- MnSSe (P2/m), 2D sheet, 1L: rev-vdW-DF2 electronic DOS in a window of about ±0.2 eV centered on the Fermi energy 0.427 states/eV per atom, spin polarization ratio near the Fermi energy -43.38 %, highest spin moment of any atom 2.693 μB
- TaVN (P4/nmm), (1 0 0) face, 4.6 Å thin film: PBE electronic DOS in a window of about ±0.2 eV centered on the Fermi energy 0.821 states/eV per atom
- TiGaSb (Fdd2), (1 0 0) face, 3.9 Å thin film: PBEsol electronic DOS in a window of about ±0.2 eV centered on the Fermi energy 0.650 states/eV per atom
- TaNbAsP (Imm2), (0 1 0) face, 3.4 Å thin film: PBE electronic DOS in a window of about ±0.2 eV centered on the Fermi energy 0.610 states/eV per atom
- PtPdSi (I-4m2), (100) surface, 8.1 Å film: vdW-DF-cx electronic DOS in a window of about ±0.2 eV centered on the Fermi energy 0.423 states/eV per atom
- In<sub>2</sub>AlP<sub>2</sub>Sb (P-3m1), (11-20) face, 5.7 Å thin film: PBEsol (remark: doubtful) electronic DOS in a window of about ±0.2 eV centered on the Fermi energy 0.405 states/eV per atom
- FeB-type YNi, (0 0 1) face, 5.4 Å thin film: PBEsol electronic DOS in a window of about ±0.2 eV centered on the Fermi energy 0.584 states/eV per atom
- SrAl<sub>4</sub> (I4/mmm), (1 0 0) face, 6.6 Å thin film: r2SCAN electronic DOS in a window of about ±0.2 eV centered on the Fermi energy 0.522 states/eV per atom
- niobium mononitride, (11-20)-cut slab, ≈9 Å thick, Nb → In substitution at the outermost Nb sites: PBE electronic DOS in a window of about ±0.2 eV centered on the Fermi energy 0.299 states/eV per atom
- WMoTe<sub>4</sub> (Pm), 2D sheet, N = 2 layers: optB88-vdW electronic DOS in a window of about ±0.2 eV centered on the Fermi energy 0.214 states/eV per atom
- PdNi<sub>4</sub> (R-3m), (10-11) face, 6.6 Å thin film: PBEsol electronic DOS in a window of about ±0.2 eV centered on the Fermi energy 1.661 states/eV per atom, spin polarization ratio near the Fermi energy -75.53 %, highest spin moment of any atom 0.839 μB
- lanthanum dodecaboride (Fm-3m), (0 0 1) face, 11.4 Å thin film: WC electronic DOS in a window of about ±0.2 eV centered on the Fermi energy 0.217 states/eV per atom